PBE+D3(BJ) predicts that a 2D sheet of ScSbSe₂Te (parallel-stacked bilayer, Te on top of Sb) (remark: doubtful) has a work function φ of 3.84 eV. DFT (PBEsol) gives monoclinic PtPdAs₄ (C2, No. 5) (SL with (m, n) = (2, 2)) a ΔEf of -0.31 eV per atom. HSE06 hybrid DFT gives a sheet of In2SeS (remark: doubtful) a CBM depth below vacuum of 4.19 eV. DFT (PBE) predicts that orthorhombic SnTiO₄ (Cmmm, No. 65) (SL with (m, n) = (1, 1)) has a bulk modulus of 193 GPa. DFT (PBE) gives tetragonal ordered AlSb₀.₅As₀.₅ (P4̄m2, No. 115) (SL with (m, n) = (1, 1)) (remark: doubtful) a static k value of 13.3. DFT (PBE) predicts that tetragonal PbSnSeS (P4/mmm, No. 123) has a ΔEf of -0.48 eV per atom. HSE06 hybrid DFT predicts that tetragonal ordered Sr₀.₅Ca₀.₅H₂ (P4/mmm, No. 123) (SL with (m, n) = (1, 1)) has a computed band gap Eg of 1.08 eV. DFT-LDA gives trigonal In₂NAs (P3m1, No. 156) a near-Fermi-level density of states (DOS, window half-width ≈ 0.4 eV) of 0.176 states/eV per atom. DFT-LDA gives cubic Zn₃LiNaTe₄ (F4̄3m, No. 216) (SL with (m, n) = (2, 2)) a ΔEf of -0.49 eV per atom. HSE06@PBE predicts that a sheet of Bi2Se2Te has a CBM depth below vacuum of 4.55 eV. rev-vdW-DF2 predicts that a sheet of WO2 has a ΔEf of -2.03 eV per atom. PBE+U predicts that tetragonal NbVO₄ (I4̄m2, No. 119) (remark: doubtful: so small a gap may close between the k-points) has a computed band gap Eg of 0.05 eV.